Compound, Case, Functional, Remark, ΔE_B(B 1s) relative to B coordinated by 4 H and one B in B2H6 gas [eV], "Relaxation contribution to the B 1s chemical shift, referenced to boron bonded to 4 H and one B in the free B2H6 molecule [eV]"
hexagonal La2O3(0001) hydroxylated to 10.0 OH groups/nm², "B atom (in B2H6; bonded to 3 H, and to O of the surface) of reacted B2H6 (rearranged), coverage 0.83 × 10¹⁴ cm⁻²", r²SCAN ΔSCF on r²SCAN+rVV10 geometries, "not checked against measurements; one of several forms of this termination; the surface is metastable, as it has a lower form; other products may be lower; a little less sure, as it converged slowly", -3.09, -1.88